DFT results

Crystal, Symmetry, Case, Method, Volume per atom [A^3/atom]
orthorhombic Nb2VNi, "Ama2, #40", -, PET-MAD-S 1.6 (machine-learned potential), 15.1
triclinic Nb9S8, "P1, #1", -, PET-OMat-S (machine-learned potential), 18.5
MnFeCo2Ni4, Pmm2, -4.5% biaxial strain in the (001) plane, MEAM (force field), 10.8
tetragonal MnFeGe2, "P4/mmm, #123", "P4/mmm configuration, 67% heteroatomic pairs", PET-OMat-S (machine-learned potential), 12.3